Q: What does optB88-vdW give for ZrTiN2 (Pmmn)?
A: The computed Eg is 0.00 eV.

Q: What does rSCAN give for NiAuIn4 (P4/mmm)?
A: The computed Eg is 0.00 eV.

Q: What does rMS-RPBEl give for ScCoFeGe2 (I-4m2, no. 119) (ε_biax = -1.5% in the (001) plane)?
A: The computed Eg is 0.00 eV.

Q: What does HSE06 give for Na2LaBiSe2S2 (P2/m)?
A: The computed Eg is 2.22 eV.

Task: estimate the DD-PBE0 result for ordered Ca0.5Ba0.5Se (R-3m, no. 166).
Answer: computed Eg 2.96 eV

Q: What does HISS+SOC give for Cd4Se3Te (R3m)?
A: The computed Eg is 0.93 eV.

Task: estimate the r2SCAN result for Pb4CdS3Se2 (I4mm, no. 107) (with the lattice vectors of Pb4MgS3Se2).
Answer: computed Eg 0.48 eV

Q: What does optB88-vdW give for Mg4Al (Immm, no. 71)?
A: The computed Eg is 0.00 eV.

Q: What does r2SCAN+rVV10 give for HfRePtSe6 (P3m1, no. 156) (with the lattice vectors of HfZrPtSe6)?
A: The computed Eg is 0.00 eV.

Task: estimate the mBJ result for zircon-type BiVO4.
Answer: computed Eg 3.02 eV

Q: What does r2SCAN give for SnSi2Ge3 (Imm2)?
A: The computed Eg is 0.47 eV.

Q: What does HSE06 give for ZnAsInS4 (Imma)?
A: The computed Eg is 1.72 eV.

Q: What does SCAN give for Ga3AlN2P2 (Cm, no. 8) (ε_[010] = -0.75%, uniaxial)?
A: The computed Eg is 0.31 eV.

Q: What does HSE06 give for Zr6AlN (R-3, no. 148)?
A: The computed Eg is 0.00 eV.

Task: estimate the r2SCAN+SOC result for HfCu2Zn (P4/mmm, no. 123).
Answer: computed Eg 0.00 eV

Q: What does DD-r2SCANH+SOC give for KTlH2F4 (I422)?
A: The computed Eg is 7.93 eV.

Task: estimate the HSE06 result for Al6N5As (P31m, no. 157).
Answer: computed Eg 3.98 eV

Task: estimate the HISS result for MgCdSi2P4 (I-4, no. 82) (ε_biax = +2.4% in the (001) plane).
Answer: computed Eg 2.16 eV

Q: What does HISS give for ZrTiNi2Ge4 (P4mm, no. 99) (at 5 GPa)?
A: The computed Eg is 0.00 eV.

Q: What does HSE06 give for Sr2AsCl (R-3m) (+3% biaxial strain in the (0001) plane, other dimensions held)?
A: The computed Eg is 2.02 eV.

Q: What does WC give for LaMn2Ga2 (I4/mmm, no. 139) (remark: not the ground state)?
A: The computed Eg is 0.00 eV.

Q: What does mTASK give for γ-H4NBr (P4/nmm) (+1.5% uniaxial strain along [100])?
A: The computed Eg is 8.27 eV.

Task: estimate the HSE06 result for SrAg2Te2 (P-3m1, no. 164).
Answer: computed Eg 1.72 eV

Q: What does r2SCAN give for GaAl2PAs2 (P3m1, no. 156) (at 4 GPa)?
A: The computed Eg is 1.50 eV.

Q: What does r2SCAN give for ordered Mg0.5Hg0.5I (P6_3/mmc, no. 194)?
A: The computed Eg is 3.20 eV.

Q: What does HSE06 give for Ga7NP6 (I-4m2, no. 119)?
A: The computed Eg is 1.63 eV.

Q: What does HSE06 give for A15 Nb3Ir (ε_biax = +1% in the (001) plane)?
A: The computed Eg is 0.00 eV.
In the lab, unstrained Nb3Ir (A15, Pm-3n) shows a band gap of 0 eV (a metal, no gap).

Q: What does HSE06 give for GaAlTe2Se (Cm, no. 8)?
A: The computed Eg is 0.67 eV.

Q: What does revTPSS give for La4Ag3Zn (P4/mmm, no. 123) (at 4 GPa)?
A: The computed Eg is 0.00 eV.

Task: estimate the r2SCAN0 result for Cd6TeSe5 (Cm, no. 8).
Answer: computed Eg 2.12 eV

Task: estimate the r2SCAN result for CdHg2Mn2O5 (R3m, no. 160) (with the lattice vectors of CdHg2Zn2O5).
Answer: computed Eg 0.00 eV

Task: estimate the HSE06 result for Mn2Fe4Al3In3 (I4/mmm, no. 139) (remark: doubtful: it relaxed to a cell whose proportions differ from the given one's by over 8%).
Answer: computed Eg 0.00 eV